DFT results

Mg₃In₂O₆ (No. 160) by hybrid DFT (HSE06) => formation energy -2.15 eV per atom
ordered Ge₀.₄Si₀.₆ (No. 8) by DFT-PBEsol => formation energy 0.01 eV per atom
In₅NP₄ (No. 160) by r2SCAN+SOC => formation energy -0.21 eV per atom
V₂CN (No. 187) by optB88-vdW => formation energy -0.89 eV per atom
InGeCrF6 (P3) by rVV10 => formation energy -2.36 eV per atom
Mg₂SiGeO₆ (No. 12) by RPA@r2SCAN => formation energy -2.58 eV per atom
Zn₆S₃Se₂Te (No. 160) by DFT-PBEsol => formation energy -0.66 eV per atom
InSnBi (No. 216) by DFT-PBEsol => formation energy 0.10 eV per atom
B2 CoGa (No. 221) by TM => formation energy -0.38 eV per atom [lab value: formation enthalpy -71 kJ/mol, or -0.37 eV/atom (B2)]
MgZrIn6 (P4/mmm) by DFT (LDA) => formation energy -0.16 eV per atom
RhNiCuAl₃ (No. 99) by optB88-vdW => formation energy -0.65 eV per atom
Ge4Si3C (P3m1) by OFR2 => formation energy 0.31 eV per atom
LaRuC2 (Amm2) by DFT-PBEsol => formation energy -0.17 eV per atom
CuAu2Zn (I-4m2) by MACE-MPA-0 (machine-learned potential) => formation energy -0.13 eV per atom
HfW₄VN₆ (No. 156) by TPSS (remark: not the ground state; doubtful: it includes the strain energy of another functional's geometry) => formation energy -0.35 eV per atom
Sc₂InGaN₄ (No. 160) by rev-vdW-DF2 => formation energy -1.06 eV per atom